compound; system; theory; remark; core-level F 1s binding energy (from the vacuum level of the adsorbate-free surface, calibrated to one measured line) [eV]
a-SiO2 with CH3 bonded to surface Si at 4.1 groups/nm²; "F atom (in C4F5; bonded to C; F-C 1.36 Å; one of 4 alike) of reacted hexafluorobutadiene (split into C5H3F5 (with CH3 from the slab, with no bond to the surface) and F (on Si)), coverage 0.69 per nm²"; PBEsol ΔSCF on r²SCAN+rVV10 geometries; "its lab check passed, but had no case like this; one small patch, and a learned potential made the glass; other products may be lower"; 692.14
hydroxylated alpha-phase Al2O3 (0001) with 15.3 × 10¹⁴ bridging OH groups per cm²; "F atom (bonded to Sn; one of 2 alike) of intact adsorbed SnF4, coverage 0.73 per nm²"; HSE06 ΔSCF on r²SCAN+rVV10 geometries; "its lab check passed, but had no case like this; at best metastable, as a reacted form is lower; a bond of the surface opens"; 688.10